First-principles data

r2SCAN meta-GGA gives Mn3OsTa4 [No. 47] a shear modulus of 138 GPa and a Young's modulus of 353 GPa.
r2SCAN meta-GGA gives Sc2Si4Ti3 (021) [No. 62] a work function of 4.01 eV.
r2SCAN+DMFT at 600 K with U = 7.3 eV, J = 1.25 eV and a fixed double counting gives Heusler Co2GaTa (u: 7.3, j: 1.25, double counting: fixed, bands: r2scan, kelvin: 600) a magnetic ions' share of the states at the poorer edge of the gap by DMFT, taken as 0 if there is no gap or a wide band sets it of 0.00 %.
HSE06 hybrid DFT gives niningerite (magnesium sulfide) a calculated least direct gap of 4.89 eV.